Within DFT (PBE), ZrSrAg$_{2}$O$_{4}$ (space group C2/m) is found to have an enthalpy of formation of -2.0 eV/atom.
Within DFT (r2SCAN), Co$_{2}$ZnRb$_{2}$S$_{4}$ (space group P4$_{2}$/nnm) is found to have a V/N of 23 Å³ per atom.
lithium zinc antimonide (space group F$\bar{4}$3m) was studied in DFT (r2SCAN), where its enthalpy of formation equals -0.4 eV/atom.
ZrVB4 (space group Cmmm) (no spin) was studied in DFT (r2SCAN), where its V/N equals 9 Å³ per atom.